Calculated properties

1. an adlayer of vtms on Al/Cu-terminated θ-CuAl2(101), 1.88 nm² cell, vtms: vinyltrimethylsilane, SiC5H12: optB88-vdW//rev-vdW-DF2 (remark: not checked against measurements) coverage-averaged adsorption energy at 0.5/nm², per adsorbate, negative when stable -0.97 eV, coverage-averaged adsorption energy at 1.1/nm², per adsorbate, negative when stable -0.95 eV, coverage-averaged adsorption energy at 1.6/nm², per adsorbate, negative when stable -0.99 eV, coverage-averaged adsorption energy at 2.1/nm², per adsorbate, negative when stable -1.03 eV, coverage-averaged adsorption energy at 2.7/nm², per adsorbate, negative when stable -0.96 eV
2. MoO2 adsorbed on Mo(111), slab cell with a surface area of 1.2 nm²: RPBE//rev-vdW-DF2 (remark: not checked against measurements) coverage-averaged adsorption energy at 0.8/nm², per adsorbate, negative when stable -5.94 eV, coverage-averaged adsorption energy at 2.5/nm², per adsorbate, negative when stable -6.19 eV, coverage-averaged adsorption energy at 3.3/nm², per adsorbate, negative when stable -5.93 eV, coverage-averaged adsorption energy at 5.0/nm², per adsorbate, negative when stable -5.72 eV, coverage-averaged adsorption energy at 5.8/nm², per adsorbate, negative when stable -5.43 eV, coverage-averaged adsorption energy at 6.7/nm², per adsorbate, negative when stable -5.15 eV
3. an adlayer of CO on Si/Ti-terminated Ti5Si3(0001), 1.44 nm² cell: optB88-vdW//rev-vdW-DF2 (remark: not checked against measurements; the program warned about an electronic state) coverage-averaged adsorption energy at 0.7/nm², per adsorbate, negative when stable -2.53 eV